DFT results

Crystal & Space group & Case & Method & Remark & Result \\
\hline
stannite Cu2HgSnS4 & - & -1.5% uniaxial strain along [100] & GGA-PBEsol & - & elastic strain energy 0.629 meV/atom; uniaxial tensile stress (negative in compression) -0.588 GPa \\
cubic Zr4Ir3RhPt4Zn4 & P-43m, no. 215 & - & SCAN+rVV10 & - & heat of formation -0.8 eV per atom \\
hexagonal MnPdP & P-62m, no. 189 & - & HSE & not the ground state & theoretical VBM–CBM gap 0.0 eV \\
orthorhombic C3H5N3O8 & Cmc21, no. 36 & - & HISS & doubtful & electron band mass 5.85 mₑ \\
rhombohedral PtAgF6 & R-3, no. 148 & +1% uniaxial strain along [1-100] & GGA-PBEsol & - & electronic density of states near the Fermi level (within about 0.2 eV) 0.976 states/eV per atom; elastic strain energy -0.151 meV/atom; uniaxial tensile stress (negative in compression) 0.192 GPa \\
CaTiH5 & Imma & - & DFT-LDA & doubtful: it includes the strain energy of another functional's geometry & heat of formation -0.3 eV per atom \\
tetragonal Pd6TlSb & P4/mmm, no. 123 & - & WC & - & theoretical VBM–CBM gap 0.0 eV \\
trigonal CoNi3Au3In3 & P3m1, no. 156 & - & r²SCAN & - & total magnetic moment per atom 0.1 μ_B/atom \\
monoclinic C10H8Br2Fe & P21, no. 4 & - & r²SCAN+D3(BJ) & - & minimum first-shell coordination distance d_min of Br 1.883 angstrom; longest Br bond length in the first coordination shell 1.886 angstrom \\
tetragonal BaNiPb3 & I4mm, no. 107 & - & BEEF-vdW & - & electronic density of states near the Fermi level (within about 0.2 eV) 0.437 states/eV per atom \\
In4SiGeS10 & P1 & - & HSE & - & theoretical direct gap E_g,dir 2.790 eV; hole effective mass m_h* harmonically averaged over directions 0.911 mₑ \\
Ag3P11 & Cm & - & SCAN & - & hole effective mass m_h* harmonically averaged over directions 0.365 mₑ \\